An O atom (bonded to 2 Ga and 1 Zn; 3.46 Å from the defect) at an O vacancy (charge 0; the missing O was bonded to 3 Ga; nearest metals Ga at 1.5 Å, Ga at 1.8 Å, Ga at 2.4 Å, Zn at 3.2 Å and Ga at 3.5 Å) in amorphous oxide of Ga and Zn in the atomic ratio 5:1 was studied in LAK on r2SCAN geometries (remark: such values missed their lab check; a learned potential made the glass), where its ¹⁷O quadrupole coupling C_Q (eQV_zz/h) equals 5.42 MHz.
Within r2SCAN+rVV10, the band of the umbrella of CH3 bonded to Al (3 modes per cell) at the reacting site after the step O-SiMe3* + [AlMe2(OiPr)]2 → O-Al2Me3(OiPr)2* + SiMe4 (earlier: SiMe3(NMe2) binds at O-H and loses NMe2 as HNMe2) on α-cristobalite SiO2(101) surface with 4.9 single silanol groups per nm² (A_cell = 1.6 nm²) (remark: not checked against measurements; the product may have lower forms) is found to have an IIR per cell (E ⊥ surface) of 63 km/mol.
Within binary-encounter-Bethe (BEB) theory on G0W0 levels//ωB97X-D3(BJ), gaseous B(SiH3) (name: (silyl)boron) (remark: this method missed its lab check; a structure keeps a stray imaginary mode) is found to have a total electron-impact ionization cross section at the peak of 7.29 Å².
Within rev-vdW-DF2, the reaction NH2N* → NHN* + H* on Pt(111) (remark: not checked against measurements) is found to have a reaction energy E_rxn, non-interacting separate adsorbates of 0.05 eV.
An O atom (bonded to 1 In, 1 Ga and 2 Zn; 3.16 Å from the defect) at an O vacancy with one H 2.1 Å away (charge -1; as H on metal; the missing O was bonded to 1 Ga and 2 Zn; the metals nearest to the vacant site are Ga at 1.5 Å, Zn at 1.6 Å, Zn at 1.9 Å, Ga at 3.3 Å and Zn at 3.4 Å) in In-Ga-Zn oxide (amorphous, 1:1:4 metal atomic ratio) was studied in DFT-r2SCAN (remark: such values missed their lab check; a learned potential made the glass; it may ionize in a larger cell; metals trap two of the electrons, and in HSE06 such forms are almost never as stable as charge +1), where its ¹⁷O quadrupole coupling C_Q (eQV_zz/h) equals -2.35 MHz and its EFG asymmetry parameter η equals 0.66.
The La_Hf-Zr_Hf associate in baddeleyite-type HfO2 (charge 0, spin 1/2, about C1 symmetry, nucleus: Hf with 7 O at 2.02 to 2.29 Å, 3.89 Å from the atom with the most spin) was studied in r2SCAN on HSE06 geometries, where its spin-up minus spin-down electron count in the atom's Voronoi cell equals 0.004 electrons.
Within HSE06 on r2SCAN geometries, an O atom (bonded to 2 In and 1 Ga; 2.56 Å from the defect) at interstitial H (charge -1; as H on metal; nearest metals In at 1.8 Å, In at 2.0 Å, Ga at 2.9 Å, In at 3.1 Å and In at 3.3 Å) in amorphous oxide of In and Ga in the atomic ratio 3:1 (remark: such values missed their lab check; a learned potential made the glass; usually not the lowest form at this charge) is found to have a ¹⁷O quadrupole coupling C_Q (eQV_zz/h) of 4.80 MHz.
Within DFT (LDA), Gd-doped tetragonal (P42/nmc) Hf0.5Zr0.5O2 with Gd on 12.5% of cation sites and compensating vacancies on 3.12% of O sites (-2% biaxial strain relative to the polar phase's (001) plane, lowest-energy orientation for this phase, one Hf14Zr14Gd4O62 SQS cell) (remark: the same calculation in r2SCAN+rVV10 missed its lab check; the tetragonal cell is distorted, and is tetragonal only on average; nearer to cubic than to tetragonal) is found to have an energy difference from the polar Pca2_1 film, E − E_film(Pca2_1) of -51.0 meV per formula unit.
Within r2SCAN-D4/SMD//B3LYP-D4, the aqueous cleavage of the Sn-O bond of Sn(OH)3-OIn(OH)2(H2O) (a cluster model of an oxide of In, Ga, Zn or Sn, such as IGZO or ITO) by HF2⁻ (3 further explicit waters, etchant at 1 mol/L, a path on which the metal first binds the new group) (remark: this method missed its lab check; includes the metal's uptake of water; the metal may hold too few waters; forms with a further bridge, which can be much lower, were left out) is found to have a Gibbs free energy change from the separated reactants to the product complex at 25 °C of -131.7 kJ mol⁻¹.
The La_Hf-Y_Hf associate in hafnon (HfO4Si) (lowest-energy configuration for each charge state) was studied in DFT-HSE06 (remark: the supercell may bias an open shell's anisotropy; not checked against measurements), where its lowest of the three principal elastic dipole components, charge +1, Fermi level pinned to the VBM (positive = lattice dilation) equals 34.8 eV, its elastic dipole P_mid (intermediate eigenvalue, positive for outward expansion of the crystal), charge +1, EF = VBM equals 40.2 eV and its largest principal value of the elastic dipole tensor in charge state +1 with the Fermi level at the VBM (positive for lattice expansion) equals 47.0 eV.
Al on Y's site next to interstitial H in cubic Y2O3 (Ia-3) (charge 0, spin 1/2, on the Y site with 6 O at a mean 2.28 Å, about C1 symmetry, nucleus: Y with 6 O at 2.20 to 2.46 Å, 3.97 Å from the atom with the most spin) was studied in PBEsol on HSE06 geometries (remark: this charge is never the stable one; the isotropic part lacks core polarization), where its isotropic part of the ⁸⁹Y hyperfine tensor equals -18.3 MHz and its ⁸⁹Y dipolar hyperfine coupling constant T (A∥ = A_iso + 2T) equals -2.49 MHz.
The reaction 1/2 Cl2(g) → Cl(surface) on Cl adsorbed on clean ZrN(100), coverage 19.1 nm⁻² (A = 0.84 nm² per surface cell) was studied in RPBE//r2SCAN+rVV10 (remark: not checked against measurements; a rebuilt layer, which a real surface needn't reach; its electronic state is in doubt; the slab may be too thin), where its mean ΔE_rxn from zero up to this coverage equals -1.74 eV and its incremental reaction energy, averaged from 14.3 per nm² up to this coverage equals -1.30 eV.
Within r2SCAN+rVV10, the reaction Ta-N-H* + TaCl5 → Ta-N-TaCl4* + HCl (next cycle's ligand exchange; following N-H* + TaCl5 → N-TaCl4* + HCl and then N-TaCl4* + NH3 → N-TaCl3(NH2)* + HCl and then N-TaCl3(NH2)* + NH3 → N-TaCl2(NH2)2* + HCl and then N-TaCl2(NH2)2* + NH3 → N-TaCl(NH2)3* + HCl and then N-TaCl(NH2)3* + NH3 → N-Ta(NH2)4* + HCl; the grafted Ta is bonded to one NH of the surface) on β-Si3N4(0001) with 6.0 NH2 and 6.0 NH per nm² (1.50 nm² cell) is found to have a net change over the step in the simulation cell's out-of-plane dipole (positive outwards, initial surface to final surface, any gas-phase product removed) of -1.22 e Å.
GeO2/Ge(001) interface with a nearby oxygen vacancy (1.9 Å into the amorphous GeO2 from interface 1, total charge 0, reaction: Ge-Ge + H2O → Ge-OH + H-Ge) was studied in HISS + transition-state theory with a kT/h prefactor (remark: one path at one site in one model; may include a change elsewhere in the stack; more than one step, with one saddle converged; not checked against measurements), where its base-10 logarithm of the zero-point-corrected forward rate in s⁻¹ at 125 °C equals -10.9 and its base-10 logarithm of the zero-point-corrected forward rate in s⁻¹ at 400 °C equals -1.0.
Within DFT-r2SCAN, an unsupported (10-11) film with a thickness of 0.78 nm, made of niobium silicide (NbSi2) (P6222) (atomic layers: 20, termination: Si on both faces, as-cut spacing to next Si layer: 0.67 Å, temperature: 300 K, transport direction: [1-210], projection: atomic spheres) (remark: partly reconstructed from the ideal cut) is found to have a proportion of the total ballistic conductance G_bal in atomic plane 13 from the top (a plane of silicon) of 0.9 %, a proportion of the total ballistic conductance G_bal in atomic plane 14 from the top (a plane of niobium) of 12.3 %, a proportion of the total ballistic conductance G_bal in atomic plane 15 from the top (a plane of niobium) of 16.6 %, a proportion of the total ballistic conductance G_bal in atomic plane 16 from the top (a plane of niobium) of 9.7 %, a proportion of the total ballistic conductance G_bal in atomic plane 17 from the top (a plane of silicon) of 1.0 % and a proportion of the total ballistic conductance G_bal in atomic plane 18 from the top (a plane of silicon) of 1.3 %.
An O atom (bonded to 1 In and 2 Ga; 3.64 Å from the defect) at an O vacancy holding one H (charge +1; as H on metal; the missing O was bonded to 1 In and 2 Ga; nearest metals Ga at 1.6 Å, In at 2.2 Å, Ga at 2.8 Å, In at 3.4 Å and Ga at 3.6 Å) in amorphous In-Ga oxide (In:Ga = 1:1) was studied in HSE06 on r2SCAN geometries (remark: such values missed their lab check; a learned potential made the glass; includes a lasting rearrangement of the glass), where its ¹⁷O quadrupole coupling C_Q (eQV_zz/h) equals -5.45 MHz.